Computed values

According to rev-vdW-DF2, a 3-atom Pd cluster on α-cristobalite SiO2(101) with 2.4 OSiMe3 and 2.4 OH per nm² (lowest form found, unreacted with the surface) (remark: the same calculation in r2SCAN+rVV10 missed its lab check; may include a change of the surface itself; an atom lies within the surface; rests on an intact structure that is metastable against reacting with the surface; the flat form isn't level) has an energy gain per atom on clustering of isolated adatoms (positive if clustering is favorable) of 0.32 eV, a dissociation energy for loss of one atom as an isolated adatom of 0.66 eV, an energy per atom relative to the bulk metal of 2.15 eV and an energy released per atom on forming the adsorbed cluster from free gas-phase atoms (positive if exothermic) of 1.87 eV.
At the rev-vdW-DF2 level, a 4-atom Bi cluster on Si(111), with one CH3 on each top Si atom (lowest form found, unreacted with the surface) (remark: the same calculation in r2SCAN+rVV10 missed its lab check) shows an energy gain per atom on clustering of isolated adatoms (positive if clustering is favorable) of 2.18 eV, a dissociation energy for loss of one atom as an isolated adatom of 3.63 eV, an energy released per atom on forming the adsorbed cluster from free gas-phase atoms (positive if exothermic) of 2.34 eV and a splitting energy into 2-atom + 2-atom adsorbed clusters of 2.96 eV.
According to r2SCAN+rVV10, In_3/1T-SnS2 (monolayer) (minimum-energy configuration found, non-reacted with the surface) (remark: this method missed its lab check) has an energy gain per atom on clustering of isolated adatoms (positive if clustering is favorable) of -0.12 eV, a dissociation energy for loss of one atom as an isolated adatom of -0.15 eV and an energy released per atom on forming the adsorbed cluster from free gas-phase atoms (positive if exothermic) of 2.25 eV.
According to HSE06+D3(BJ)//r2SCAN+rVV10, a 6-atom Pd cluster on β-Si3N4(10-10) with 4.5 NH2 and 4.5 NH per nm² (minimum-energy configuration found, non-reacted with the surface) (remark: the same calculation in r2SCAN+rVV10 missed its lab check; may include a change of the surface itself; an atom lies within the surface) has an energy gain per atom on clustering of isolated adatoms (positive if clustering is favorable) of 0.69 eV.
At the GGA-PBEsol level, Ru_4 on clean rutile TiO2(110) (minimum-energy configuration found, non-reacted with the surface) (remark: the same calculation in r2SCAN+rVV10 missed its lab check; the intact adatom is only metastable; depends on the slab's thickness) shows an energy gain per atom on clustering of isolated adatoms (positive if clustering is favorable) of 1.51 eV and a dissociation energy for loss of one atom as an isolated adatom of 2.69 eV.
According to GGA-PBEsol, Zn_6 cluster on bare TaN(100) with a distorted cubic structure of the substrate (minimum-energy configuration found, non-reacted with the surface) (remark: the same calculation in r2SCAN+rVV10 missed its lab check; a larger cell may hold a lower, longer shape; a soft, vacancy-free slab, unlike the real crystal) has an energy gain per atom on clustering of isolated adatoms (positive if clustering is favorable) of 0.48 eV, a dissociation energy for loss of one atom as an isolated adatom of 0.62 eV, an energy per atom relative to the bulk metal of 0.41 eV, an energy released per atom on forming the adsorbed cluster from free gas-phase atoms (positive if exothermic) of 1.17 eV, a splitting energy into 4-atom + 2-atom adsorbed clusters of 0.93 eV and a splitting energy into 3-atom + 3-atom adsorbed clusters of 0.95 eV.